Simulation summary

Si$_2$CGe (space group R3m, rhombohedral) | GGA-PBE | mean density of states in a window of roughly ±0.4 eV centred on E$_F$ 0.110 states/eV per atom
Ba$_2$Ag$_2$PBi (space group P$\bar{6}$m2, hexagonal), cesium substitutional on barium, 12.5% Cs-doped | PBE+D4 | mean density of states in a window of roughly ±0.4 eV centred on E$_F$ 0.105 states/eV per atom
Hf$_2$Zr$_2$NbC$_3$N$_2$ (space group Imm2, orthorhombic) | GGA-PBEsol | mean density of states in a window of roughly ±0.4 eV centred on E$_F$ 0.278 states/eV per atom | energy relative to the composition-weighted average of Hf$_4$NbC$_3$N$_2$ and Zr$_4$NbC$_3$N$_2$ in their Imm2 forms 0.143 meV atom⁻¹
A15 triniobium aluminide (space group Pm$\bar{3}$n, cubic), iron substitutional on aluminum, 1-in-8 replacement | r²SCAN | mean density of states in a window of roughly ±0.4 eV centred on E$_F$ 1.068 states/eV per atom
Ag$_2$Al$_3$ (space group P$\bar{3}$m1, trigonal) | GGA-PBE | mean density of states in a window of roughly ±0.4 eV centred on E$_F$ 0.327 states/eV per atom
Na$_5$C$_3$N$_6$ (space group Im$\bar{3}$m, cubic), neutral nitrogen-on-carbon antisite, supercell of 28 atoms | r²SCAN (remark: doubtful: the average over energy may be far from the value at the Fermi level itself, and can even change the other way) | mean density of states in a window of roughly ±0.4 eV centred on E$_F$ 0.211 states/eV per atom
Ti$_3$CN$_2$ (space group P$\bar{3}$m1, trigonal), neutral carbon-on-nitrogen antisite, supercell of 24 atoms | GGA-PBEsol | mean density of states in a window of roughly ±0.4 eV centred on E$_F$ 0.341 states/eV per atom
TiTaSi$_2$ (space group P$\bar{6}$m2, hexagonal), neutral titanium monovacancy, supercell of 36 atoms | r²SCAN+D3(BJ) | mean density of states in a window of roughly ±0.4 eV centred on E$_F$ 0.540 states/eV per atom
Ti4Nb3Al9 (space group P4/mmm), Mg substituting for Ti (site 3 of 3), 1 in 8 | r²SCAN | mean density of states in a window of roughly ±0.4 eV centred on E$_F$ 0.538 states/eV per atom
Ge$_5$C (space group I$\bar{4}$m2, tetragonal), neutral germanium monovacancy (site 1 of 3), supercell of 30 atoms | GGA-PBEsol | mean density of states in a window of roughly ±0.4 eV centred on E$_F$ 0.147 states/eV per atom
PdTaNbS$_6$ (space group Cm, monoclinic), neutral sulfur monovacancy (site 1 of 6), supercell of 27 atoms | PBE+D3(BJ) | mean density of states in a window of roughly ±0.4 eV centred on E$_F$ 0.275 states/eV per atom
ThCr2Si2-type BaRu$_2$As$_2$ (space group I4/mmm, tetragonal), antimony substitutional on arsenic, 1-in-10 replacement | r²SCAN | mean density of states in a window of roughly ±0.4 eV centred on E$_F$ 0.373 states/eV per atom
NbV3O8 (space group C2/m), W substituting for Nb, 1 in 4 | r²SCAN | mean density of states in a window of roughly ±0.4 eV centred on E$_F$ 0.393 states/eV per atom | spin polarization near the Fermi level 99.28 % | net spin magnetisation per cell 17 μ_B | highest spin moment of any atom 1.165 μ_B
Hf$_2$Ti$_4$C$_3$N$_3$ (space group Cm, monoclinic), neutral carbon monovacancy (next to 1 Hf and 5 Ti), supercell of 36 atoms | r²SCAN | mean density of states in a window of roughly ±0.4 eV centred on E$_F$ 0.282 states/eV per atom
In$_2$Ga$_2$P$_3$Bi (space group Cm, monoclinic), tin substitutional on indium (next to 4 P), 12.5% Sn-doped | GGA-PBEsol | mean density of states in a window of roughly ±0.4 eV centred on E$_F$ 0.171 states/eV per atom
Y2Sc2Si3 (space group P-6m2), neutral Y vacancy (3-fold site), 28-atom cell | LDA | mean density of states in a window of roughly ±0.4 eV centred on E$_F$ 0.616 states/eV per atom
Ti$_3$MoSi$_4$ (space group Pmmm, orthorhombic), neutral molybdenum-on-titanium antisite (site 3 of 3), -1.5% biaxial strain in the (010) plane of the ordered structure, 32-atom supercell | r²SCAN | mean density of states in a window of roughly ±0.4 eV centred on E$_F$ 0.563 states/eV per atom
TaNbC (space group P3m1) | PW91 | mean density of states in a window of roughly ±0.4 eV centred on E$_F$ 0.368 states/eV per atom
ordered Ta$_{0.5}$Nb$_{0.5}$C (space group R$\bar{3}$m, rhombohedral), phosphorus substitutional on carbon, 1-in-14 replacement | GGA-PBEsol | mean density of states in a window of roughly ±0.4 eV centred on E$_F$ 0.342 states/eV per atom
HfZr2N3 (space group I4/mmm), neutral Zr vacancy, 30-atom cell | rev-vdW-DF2 | mean density of states in a window of roughly ±0.4 eV centred on E$_F$ 0.248 states/eV per atom
WCrB$_8$ (space group C2/m, monoclinic) | GGA-PBEsol | mean density of states in a window of roughly ±0.4 eV centred on E$_F$ 0.123 states/eV per atom
NbWS$_2$Se$_2$ (space group P$\bar{6}$m2, hexagonal), neutral tungsten-on-niobium antisite, supercell of 24 atoms | GFN1-xTB (tight binding) | mean density of states in a window of roughly ±0.4 eV centred on E$_F$ 0.421 states/eV per atom
niobium monocarbide (space group P6$_3$/mmc, hexagonal) | WC | mean density of states in a window of roughly ±0.4 eV centred on E$_F$ 0.469 states/eV per atom
Pd$_8$In$_2$Se (space group P4/mmm, tetragonal) | rSCAN | mean density of states in a window of roughly ±0.4 eV centred on E$_F$ 0.320 states/eV per atom